Computed values

crystal; symmetry; theory; remark; top zone-centre optical mode [1/cm]
Mg2Co3Ga; R-3m; HSE06; "doubtful; without LO-TO splitting"; 325
In4GeO3; I4/mmm; MACE-MPA-0 (machine-learned potential); without LO-TO splitting; 296
V4Mn; I4/m; PBEsol; without LO-TO splitting; 321
TaMnRh2; P4/mmm; SevenNet-l3i5 (machine-learned potential); "doubtful: it relaxed to a cell whose proportions differ from the given one's by over 8%; without LO-TO splitting"; 301